Calculated properties

* missing oxygen atom in amorphous In-Ga oxide with an In-to-Ga atomic ratio of 1:1, Fermi level at the conduction band edge, relative to ½O2: DD-PBE0 (remark: a learned potential made the glass; not checked against measurements) σ of the defect formation energy E^f over all sampled sites for q = +2 0.77 eV
* interstitial O in amorphous In-Ga-Zn oxide (In:Ga:Zn = 1:3:6), Fermi level at the conduction band minimum, against ½O2: r2SCAN (remark: a learned potential made the glass; not checked against measurements, and a related check on crystals missed) σ of the defect formation energy E^f over all sampled sites for q = 0 0.22 eV, σ of the defect formation energy E^f over all sampled sites for q = -2 0.31 eV